r2SCAN run on interstitial H near the interface of amorphous Y2O3 on amorphous SiO2, 5.6 Å into the amorphous Y2O3 from interface 2, bonded to 1 O + 1 Y at charge +1, bonded to 4 Y at charge -2 (remark: one site in one model; its depth differs with its charge; the same calculation in HSE06 missed its lab check) finished: transition level above valence band of amorphous Y2O3 (+1/-1) = 2.05 eV